Simulation summary

formula & symmetry & functional & near-Fermi-level density of states (DOS, window half-width ≈ 0.4 eV) [states/eV per atom] \\
\hline
trigonal Ga$_2$Cu$_2$ScY & P$\bar{3}$m1 & LDA & 0.581 \\